First-principles data

bismuth indate (BiInO$_{3}$) [No. 33], +2.4% equibiaxial strain in (001), other strain components zero by SevenNet-l3i5 (machine-learned potential) => E$_{strained}$ − E$_{unstrained}$ 12.71 meV atom⁻¹, average in-plane stress (tensile positive) 5.485 GPa
MoPt$_{4}$ [No. 87], -1% biaxial strain parallel to (001) by SCAN => density of states within about 0.2 eV of the Fermi energy 0.922 states/eV per atom
Ni$_{4}$AuSn$_{3}$ [No. 123], with the lattice vectors of Ni$_{4}$AuGa$_{3}$ by GGA-PBEsol => calculated bandgap 0.00 eV
BaCrF$_{6}$ [No. 166], -0.5% biaxial strain parallel to (0001) by MVS => net magnetization 0.25 μB per atom
KLaO$_{2}$ [No. 166], pressure: 2.5 GPa by GGA-PBEsol => unit-cell parameter a 3.664 angstrom, length of lattice vector c 18.14 angstrom, D$_{calc}$ 4.960 g cm⁻³, average nearest-neighbor distance 2.520 angstrom, min. O–1NN distance 2.426 angstrom, d$_{max}$ from O to its first coordination shell 2.426 angstrom [measured: KLaO2 (α-NaFeO2 type, R-3m) at ambient pressure: a = 3.7, c = 18.71 Å (X-ray powder diffraction), density = 4.72 g/cm³ (X-ray density)]
Mo$_{2}$Al [No. 69] by N12 => volume per atom 15.1 Å3/atom
TeSe2 [C2], -0.8% uniaxial strain along [010] by r2SCAN+D3(BJ) => volume per atom 28.9 Å3/atom
Zr$_{2}$RuCo$_{3}$ [No. 166] by WC => density of states within about 0.2 eV of the Fermi energy 1.170 states/eV per atom